First-principles data

r2SCAN run on MgRh2Si(110) surface [Fm-3m], d_slab = 4.2 Å (remark: doubtful) finished: density of states within about 0.2 eV of the Fermi level = 0.454 states/eV per atom
PBEsol run on ScHfIrCu(110) surface [F-43m], d_slab = 4.5 Å finished: density of states within about 0.2 eV of the Fermi level = 0.937 states/eV per atom
r2SCAN+SOC run on Pd5Cu4 [I4/mmm], (101) surface, 6.7 Å film finished: density of states within about 0.2 eV of the Fermi level = 0.831 states/eV per atom
LDA run on PtCu2Al [C2/m] finished: density of states within about 0.2 eV of the Fermi level = 0.293 states/eV per atom, mean Fermi velocity = 8.447 10⁵ m/s
HSE12 run on CoPt2Ge4 [C2/m] finished: density of states within about 0.2 eV of the Fermi level = 0.215 states/eV per atom
HSE06 run on PtPd3Cu3(0001) surface [R-3], d_slab = 8.7 Å finished: density of states within about 0.2 eV of the Fermi level = 0.566 states/eV per atom
HISS run on FeNi2(001) surface [Cmcm], d_slab = 5.2 Å (remark: doubtful: the cells may be in different spin or electronic states, so their differences needn't come from the stated change) finished: density of states within about 0.2 eV of the Fermi level = 0.166 states/eV per atom, spin polarisation near the Fermi level = 45.02 %, largest spin moment on one atom = 3.494 μB
HSE06 run on V3Rh2 [I4/mmm] finished: density of states within about 0.2 eV of the Fermi level = 0.763 states/eV per atom
HSE06 run on Ca5RhPd4(110) surface [P4/mmm], d_slab = 5.0 Å finished: density of states within about 0.2 eV of the Fermi level = 0.299 states/eV per atom
LDA run on Ru2IrCuAl2 [P4/mmm], (101) surface, 8.4 Å film finished: density of states within about 0.2 eV of the Fermi level = 1.034 states/eV per atom
r2SCAN+rVV10 run on SrRu2GeAs [I4mm] finished: density of states within about 0.2 eV of the Fermi level = 0.479 states/eV per atom
HSE06 run on RuIrCo3, (010)-oriented film, with a thickness of about 7 Å, orientation given in the ordered crystal's own axes finished: density of states within about 0.2 eV of the Fermi level = 0.378 states/eV per atom, spin polarisation near the Fermi level = -28.33 %, largest spin moment on one atom = 2.231 μB